| formula | system | method | remark | quadrupole coupling C_Q of ¹⁷O [MHz] |
|---|---|---|---|---|
| melt-quenched amorphous InGaZnO4 (quench rate 3 K/ps) | O atom (bonded to 1 In, 1 Ga and 2 Zn at 2.00 to 2.36 Å), defect-free, melt-quenched sample 3 | LAK on r2SCAN geometries | such values missed their lab check; a learned potential made the glass | 2.25 |